Simulation summary

| formula | space group | observed | theory | remark | formation energy per atom [eV atom⁻¹] |
|---|---|---|---|---|---|
| Ca2CeAgS4 | P2/m, no. 10 | - | r²SCAN | doubtful: it includes the strain energy of another functional's geometry | -1.93 |
| HfTa3Zr4 | Cmmm, no. 65 | - | DFT-LDA | doubtful: it includes the strain energy of another functional's geometry | 0.18 |
| Au3CuSn3 | R-3, no. 148 | - | r²SCAN | - | -0.01 |
| TcAgF6 | R-3, no. 148 | - | RPA@r2SCAN | - | -1.75 |
| NaCl-type ZnTe | - | ZnTe (F-43m): formation enthalpy = -119.3 kJ/mol (298 K) | SCAN | - | -0.15 |
| Li3AsSSe3 | Cc, no. 9 | - | GGA-PBEsol | - | -0.66 |
| RhCu7 | Fm-3m, no. 225 | - | GAM | - | 0.00 |
| CaAg6Ge2 | P4/mmm, no. 123 | - | r2SCAN-L | - | -0.14 |
| CuGeO3 | R3c, no. 161 | - | TM | doubtful: it includes the strain energy of another functional's geometry | -1.20 |
| Rb2AsSiH | P21/m, no. 11 | - | DFT-LDA | - | -0.40 |
| ZnPb3Se2Te2 | Cmmm | - | r²SCAN | - | -0.48 |
| V3Ti2Se7Te3 | P3m1, no. 156 | - | rev-vdW-DF2 | - | -0.75 |